First-principles data

| crystal | symmetry | case | functional | remark | result |
|---|---|---|---|---|---|
| rhombohedral FeF3 | R-3c | +3% biaxial strain in the (0001) plane | PBE+U | - | total magnetic moment per atom 0.00 μB per atom |
| hexagonal VBaSe₃ | - | -1% biaxial strain in the (0001) plane | DFT (PBEsol) | - | total magnetic moment per atom 0.17 μB per atom |
| ordered Si₀.₅Ge₀.₅ | Iba2 | +1.2% biaxial strain in the (001) plane | GFN1-xTB (tight binding) | - | electronic density of states near the Fermi level (within about 0.2 eV) 0.058 states/eV per atom; strain energy per atom 2.695 meV atom⁻¹; mean in-plane stress σ∥ (positive = tensile) 1.661 GPa |
| W3Sb7 | Im-3m | - | SevenNet-0 (machine-learned potential) | - | softest optical mode frequency at q = 0 (negative if unstable) 30.28 1/cm |
| ordered SnS₀.₅Se₀.₅ | Amm2 | - | rev-vdW-DF2 | doubtful | computed energy band gap 0.40 eV |
| ReMoWS₆ | - | two-dimensional (2D) nanosheet, +1.2% uniaxial strain in its plane, at right angles to a shortest lattice vector | r2SCAN meta-GGA | - | electronic density of states near the Fermi level (within about 0.2 eV) 0.397 states/eV per atom; strain energy per atom 1.291 meV atom⁻¹; uniaxial stress (tension positive) 1.260 N/m |
| NiIrSi₄ | P4/mmm | - | DFT-LDA | - | formation enthalpy -0.50 eV/atom |
| TiMoSi₂ | R3̄m | - | PET-OMat-S (machine-learned potential) | - | G_VRH 34.56 GPa; E_VRH 95.17 GPa; second-order elastic constant C11 181.8 GPa; second-order elastic constant C12 86.80 GPa; second-order elastic constant C13 114.2 GPa; second-order elastic constant C33 167.9 GPa |
| Zr2CSi | Pmmn | at 1.5 GPa | r2SCAN meta-GGA | - | volume per atom 16.1 Å³/atom |
| TiSrSi₂ | Pmc2₁ | - | PW91 | doubtful: it includes the strain energy of another functional's geometry | formation enthalpy -0.29 eV/atom |
| SnHfSr₂O₆ | I4/m | - | DFT (PBE) | - | formation enthalpy -2.77 eV/atom |
| ScRu2 | P63/mmc | - | DFT (PBEsol) | - | volume per atom 15.8 Å³/atom |
| NaHgSb | P63/mmc | - | DFT (PBEsol) | without LO-TO splitting | top zone-centre optical mode 151 1/cm |
| VTaN₂ | P6̄m2 | P-6m2 order with 33% unlike pairs | DFT-LDA | doubtful: it includes the strain energy of another functional's geometry | ΔE vs. P3m1 order 14.15 meV atom⁻¹ |
| AuCuPdGe | F4̄3m | at 5 GPa | DFT (PBEsol) | - | volume per atom 14.6 Å³/atom |
| Ga₄Pt₄YLa | P4mm | - | PET-MAD-S 1.6 (machine-learned potential) | - | softest optical mode frequency at q = 0 (negative if unstable) 37.65 1/cm |
| NiPtCoFe₅ | P4/mmm | +1.6% uniaxial strain along [010] | MACE-MPA-0 (machine-learned potential) | - | volume per atom 12.4 Å³/atom |
| melilite-type ZnBa₂Ge₂O₇ | - | - | DFT-LDA | - | hole conductivity effective mass (directional harmonic mean) 3.045 m₀ |
| InCuAsCl | I2₁2₁2₁ | +2% biaxial strain in the (100) plane | DFT (PBEsol) | - | lattice parameter along the a axis 5.692 Å; length of lattice vector b 6.219 Å; unit-cell edge length c 11.04 Å; density ρ 4.907 g/cm3; average distance from each atom to its closest neighbor 2.417 Å; shortest Cu–neighbor distance in the first coordination shell 2.333 Å |
| ScAl2GaO6 | R3 | - | MACE-MPA-0 (machine-learned potential) | - | formation enthalpy -2.95 eV/atom |
| NbMo₂WSe₈ | P6̄m2 | - | DFT (PBEsol) | - | electronic density of states near the Fermi level (within about 0.4 eV) 0.218 states/eV per atom |
| NaSbSeTe | P3m1 | - | PET-OMat-S (machine-learned potential) | doubtful: it relaxed to a cell whose proportions differ from the given one's by over 8% | formation enthalpy -0.38 eV/atom |
| Hg₃SeTe₂ | C222 | on the lattice of Cd3SeTe2 | r2SCAN meta-GGA | - | electronic density of states near the Fermi level (within about 0.2 eV) 0.023 states/eV per atom |
| Ti2Ta2NbRu5 | P4/mmm | - | DFT (PBE) | doubtful: it includes the strain energy of another functional's geometry | formation enthalpy -0.47 eV/atom |